Simulation summary

HSE06@PBE gives a 2D sheet of In$_2$SeS (#186) (2 layers) (remark: doubtful) an electron affinity (EA) of 4.3 eV.
HSE06@PBE predicts that a 2D sheet of 2H-WSSe (#186) (2 layers) (remark: doubtful) has an electron affinity (EA) of 4.4 eV.
PBE+D3(BJ) predicts that a wurtzite magnesium telluride(10-10) slab (4.0 Å film) has an electron affinity (EA) of 2.6 eV.
DFT-LDA gives the (010) surface of Ge5STe4 (Cm) (6.1 Å film) an electron affinity (EA) of 4.5 eV.